Calculated properties

YAs–Ga2AsSb(001) interface
functional: r2SCAN
interfacial energy σ: 0.798 J/m^2

Cu–InGaAs2(110) interface
functional: r2SCAN
interfacial energy σ: 1.08 J/m^2

HfSi on Si(001), with segregated Al
functional: r2SCAN
interfacial energy σ: 1.75 J/m^2

NiGe–GaP(001) interface
functional: r2SCAN
interfacial energy σ: 1.10 J/m^2

IrO2–InAlP2(110) interface
functional: r2SCAN
interfacial energy σ: -4.42 J/m^2

V–ZnTe(110) interface
functional: r2SCAN
interfacial energy σ: 0.966 J/m^2

TiN on In2AsP(110)
functional: r2SCAN
interfacial energy σ: 1.73 J/m^2

Li on InGaAs2(001)
functional: r2SCAN
interfacial energy σ: -2.57 J/m^2

ZrSi2 on AlSb(001)
functional: r2SCAN
interfacial energy σ: 0.664 J/m^2

TiN–GaSb(001) interface
functional: r2SCAN
interfacial energy σ: 1.36 J/m^2

Pd2Si–GaSb(110) interface
functional: r2SCAN
interfacial energy σ: 0.566 J/m^2

Os–GaAs(110) interface
functional: r2SCAN
interfacial energy σ: 1.99 J/m^2

ZrN–InP(110) interface
functional: r2SCAN
interfacial energy σ: 1.49 J/m^2

Ti3SiC2 on AlSb(001)
functional: r2SCAN
interfacial energy σ: -0.345 J/m^2

Cu–AlGaSb2(001) interface
functional: r2SCAN
interfacial energy σ: 0.828 J/m^2

IrSi–AlGaSb2(110) interface
functional: r2SCAN
interfacial energy σ: 0.760 J/m^2

Rh–ZnTe(110) interface
functional: r2SCAN
interfacial energy σ: 0.923 J/m^2

Ta5Si3–Ge(111) interface
functional: r2SCAN
interfacial energy σ: 1.50 J/m^2

Er3Si5–CdS(0001) interface
functional: r2SCAN
interfacial energy σ: -1.50 J/m^2

NiSi on InAs(001)
functional: r2SCAN
interfacial energy σ: 1.30 J/m^2

TiSi2–ZnS(001) interface
functional: r2SCAN
interfacial energy σ: 0.864 J/m^2

PtSi–CdTe(001) interface
functional: r2SCAN
interfacial energy σ: 0.849 J/m^2

YSi on CdS(0001)
functional: r2SCAN
interfacial energy σ: -2.17 J/m^2

ScSi–Si(111) interface, with segregated P
functional: r2SCAN
interfacial energy σ: 0.722 J/m^2